DFT results

With r2SCAN+SOC, we obtain for ordered Mg0.75Zn0.25Au in P4/mmm, tetragonal a calculated band gap of 0.00 eV.
Calculations on a Zn dopant on an Au site (next to 3 Mg and 6 Sc) in intermetallic MgScAu in P-62m, hexagonal (1 in 9) with LDA yield a density of states within about 0.4 eV of the Fermi level of 0.837 states/eV per atom.